First-principles data

Ca1 Cu2 O4 (I4₁/a) | PET-MAD corrected by r2SCAN+U, by classical dynamics | log10 O self-diffusivity (or upper limit) in MD simulations with a DFT-corrected force field at T = 1200 K and 2% O-site vacancy concentration -7.75 cm²/s | log O-ion conductivity (or upper bound) at 1200 K with 2% O vacancies -2.31 log₁₀ of S/cm
Bi13 O24 Y3 (R3), element: O, temperature: 1200, vacancies: 2 | PET-MAD corrected by r2SCAN, by classical dynamics | log10 O self-diffusivity (or upper limit) in MD simulations with a DFT-corrected force field at T = 1200 K and 2% O-site vacancy concentration -5.28 cm²/s | log O-ion conductivity (or upper bound) at 1200 K with 2% O vacancies 0.12 log₁₀ of S/cm | activation energy for O diffusion with 2% O vacancies from MD with a DFT-corrected potential 0.52 eV